Calculated properties

## TeSeO in P21, monoclinic
r²SCAN+rVV10 results
density: 4.94 g/cm³
energy above competing phases: 53 meV/atom
cohesive energy: 3.20 eV/atom

## Li2V3O5 in P41
r²SCAN+U results
density: 4.54 g/cm³
energy above competing phases: 0 meV/atom

## Ni2Bi2S5 in C2/m, monoclinic
r²SCAN+rVV10 results
density: 6.19 g/cm³
energy above competing phases: 99 meV/atom
cohesive energy: 3.74 eV/atom

## NiYCaF7 in Pnma, orthorhombic
r²SCAN+U results
density: 3.95 g/cm³
energy above competing phases: 68 meV/atom

## Cr5Te8 in P-3m1, trigonal
DFT (r2SCAN) results
density: 6.30 g/cm³
cohesive energy: 3.17 eV/atom
states at Fermi level: 0.324 per eV per atom

## tetragonal spinel V2CoO4
r²SCAN+U results
density: 4.99 g/cm³
energy above competing phases: -51 meV/atom
observed: V2CoO4 (spinel, Fd-3m): density 5.02 g/cm³ (X-ray density)

## TiZrGe2N5 in P21/m, monoclinic
DFT (r2SCAN) results
density: 5.47 g/cm³
energy above competing phases: 82 meV/atom
cohesive energy: 5.58 eV/atom
states at Fermi level: 0.12 per eV per atom

## RuLaSiO5 in P-1, triclinic
DFT (r2SCAN) results
density: 5.88 g/cm³
energy above competing phases: 97 meV/atom
cohesive energy: 6.28 eV/atom

## TiCaF4 in R-3m, rhombohedral
r²SCAN+U results
density: 3.66 g/cm³
energy above competing phases: 11 meV/atom

## Hf2Ca3Ge in Pm, monoclinic
DFT (r2SCAN) results
density: 5.05 g/cm³
energy above competing phases: 68 meV/atom
cohesive energy: 4.10 eV/atom
states at Fermi level: 0.44 per eV per atom

## InV2Nb in Fm-3m, cubic
DFT (PBEsol) results
density: 7.98 g/cm³
energy above competing phases: 111 meV/atom

## Zn2MnTi3N in Fd-3m, cubic
DFT (PBEsol) results
density: 6.37 g/cm³
energy above competing phases: 110 meV/atom
states at Fermi level: 0.70 per eV per atom